{"formula": "YZrAs", "case": "(100) slab, approximately 8 Å thick, indexed in the ordered unit cell, with Er on the outermost Y sites", "xc": "PBEsol", "work function [eV]": 3.5}
{"formula": "BaSbAs", "sg": "P3m1", "case": "(11-20) surface, 7.2 Å film", "xc": "rev-vdW-DF2", "work function [eV]": 3.3}
{"formula": "HfTi4N5", "sg": "I4/mmm", "case": "(110) surface, 8.6 Å film", "xc": "TM", "work function [eV]": 2.6}
{"formula": "Y3ScAg2(101) surface", "sg": "P4/mmm, tetragonal", "case": "10.2 Å thick film", "xc": "r²SCAN+D3(BJ)-ATM", "work function [eV]": 3.4}
{"formula": "Zr2NbPd(110) surface", "sg": "P4/mmm, tetragonal", "case": "9.5 Å thick film", "xc": "HISS", "work function [eV]": 4.0}
{"formula": "Y5Ir2(001) surface", "sg": "C2/c, monoclinic", "case": "3.5 Å thick film", "xc": "HSE06", "work function [eV]": 2.6}
{"formula": "V2Sn(101) surface", "sg": "I4/mmm, tetragonal", "case": "15.2 Å thick film", "xc": "HSE06", "work function [eV]": 3.5}
{"formula": "LaIrGe2(001) surface", "sg": "Cmcm, orthorhombic", "case": "4.4 Å thick film", "xc": "r2SCAN", "work function [eV]": 3.8}
{"formula": "Sr2Ag2Ge", "case": "(010) slab, approximately 12 Å thick, indexed in the ordered unit cell, with Cd on the outermost Ag sites", "xc": "PBEsol", "work function [eV]": 3.0}
{"formula": "MgSc2Pd3(101) surface", "sg": "P4/mmm, tetragonal", "case": "9.3 Å thick film", "xc": "MVS", "work function [eV]": 3.4}
{"formula": "Ta2Nb5(0001) surface", "sg": "R-3m, rhombohedral", "case": "19.9 Å thick film", "xc": "r2SCAN", "work function [eV]": 3.9}
{"formula": "YTiNbIr2(100) surface", "sg": "I-4m2, tetragonal", "case": "6.5 Å thick film", "xc": "r2SCAN", "work function [eV]": 4.1}
{"formula": "Ta3Mo(110) surface", "sg": "Fm-3m, cubic", "case": "6.9 Å thick film", "xc": "HSE06", "work function [eV]": 4.9}
{"formula": "PdCu3", "case": "(100) slab, ≈7 Å thick, Cu → Li substitution at the outermost Cu sites", "xc": "SG4", "work function [eV]": 3.5}
{"formula": "HfZrNbS6", "sg": "P312, trigonal", "case": "freestanding sheet, 2 ML", "xc": "r²SCAN+D3(BJ)", "work function [eV]": 5.5}
{"formula": "CaRhBi2", "sg": "P4/nmm", "case": "(100) surface, 9.0 Å film", "xc": "r2SCAN", "work function [eV]": 3.8}
{"formula": "NbPtSi(001) surface", "sg": "Pnma, orthorhombic", "case": "3.7 Å thick film", "xc": "r2SCAN", "work function [eV]": 4.2}
{"formula": "RhPt4", "case": "(110) slab, t_film ≈ 9 Å, surface ∥ parent {210}_cubic", "xc": "PBEsol", "work function [eV]": 5.4}
{"formula": "LiTl(110) surface", "sg": "Pm-3m, cubic", "case": "12.1 Å thick film", "xc": "HSE06", "work function [eV]": 3.6}
{"formula": "MgHf2C(11-20) surface", "sg": "R3m, rhombohedral", "case": "4.9 Å thick film", "xc": "r2SCAN", "work function [eV]": 3.4}
{"formula": "Mg2ScZn(110) surface", "sg": "P4mm, tetragonal", "case": "13.3 Å thick film", "xc": "r²SCAN-L", "work function [eV]": 3.6}
{"formula": "NiGe(10-10) surface", "sg": "P6/mmm, hexagonal", "case": "10.0 Å thick film", "xc": "r2SCAN", "work function [eV]": 4.7}
{"formula": "NiPt", "case": "(001) slab, ≈8 Å thick, Ni → Ru substitution at the outermost Ni sites", "xc": "LDA", "remark": "doubtful", "work function [eV]": 5.8}
{"formula": "Ba2AgCu(11-20) surface", "sg": "R3m, rhombohedral", "case": "6.9 Å thick film", "xc": "PBEsol", "work function [eV]": 2.7}